We ran r²SCAN on Li5Pd6Ge (space group Cmmm) and found that its ΔEf is -0.51 eV per atom.
We ran r2SCAN shifted to the HSE06 gap on Na2HfWO6 (space group R-3) and found that its no(589 nm) is 2.19 and its refractive index n in the crystallographic c direction at λ = 589 nm is 2.20.
When La2Pt2Ag3 (space group C2/m) is calculated with r²SCAN, the interband ε2 at 3 eV is 11 and the interband ε2 at 5 eV is 8.0.
We ran r²SCAN on SrCa2ZnF8 (space group P2/m) and found that its electric field gradient Vzz at Sr is 2.05 ×10²¹ V/m², its quadrupole asymmetry parameter for strontium is 0.74, its Sr NQCC (absolute value) is 15.1 MHz, its highest Sr NQR frequency is 2.41 MHz, its electric field gradient Vzz at Ca is 1.19 ×10²¹ V/m² and its quadrupole asymmetry parameter for calcium is 0.38.